Simulation summary

Within vdW-DF2, intermetallic Ti4Ni7AgAl4 [P-43m] (remark: doubtful) is found to have an energy of mixing from TiAg2Al and TiNi2Al in the Fm-3m structure of 30.34 meV/atom.